DFT results

DFT (PBEsol) run on B2NAs in P-4m2, at 5 GPa finished: min. optical phonon freq. at Γ (imag. as negative) = 302.9 1/cm